First-principles data

HSE run on interstitial H near the interface of amorphous HfO2 on amorphous InGa3Zn2O8, 3.8 Å into the amorphous HfO2 from interface 2, bonded to 1 O at charge +1, bonded to 3 Hf at charge -1 (remark: one site in one model; this method missed its lab check) finished: isotropic hyperfine coupling constant A_iso of the 1H nucleus with the most spin density, charge state 0 = 994.0 MHz
HSE run on interstitial H near the interface of SiO2 with the ±c faces of 4H-SiC, 4.7 Å into the 4H-SiC from interface 2, the C face, (000-1), of 4H-SiC against SiO2, bonded to 1 C + 1 Si at charge +1, bonded to 3 Si at charge -1 (remark: one site in one model; this method missed its lab check) finished: isotropic hyperfine coupling constant A_iso of the 1H nucleus with the most spin density, charge state 0 = 1036.9 MHz
HSE run on near-interfacial H_i defect in an a-Al2O3/a-InGa3Zn2O8 stack, 5.7 Å from interface 2 in a-Al2O3, bonded to 1 O for q = +1 and to 2 Al for q = -1 (remark: one site in one model; this method missed its lab check) finished: isotropic hyperfine coupling constant A_iso of the 1H nucleus with the most spin density, charge state 0 = 1406.9 MHz
HSE run on H interstitial near where pseudomorphic Al0.25Ga0.75N meets the (0001) face of GaN, 2.5 Å into the Al0.25Ga0.75N from interface 1, the Ga face, (0001), of GaN against Al0.25Ga0.75N, bonded to 1 Ga + 1 N at charge +1, bonded to 1 Al + 2 Ga at charge -1 (remark: one site in one model; this method missed its lab check) finished: isotropic hyperfine coupling constant A_iso of the 1H nucleus with the most spin density, charge state 0 = 1184.1 MHz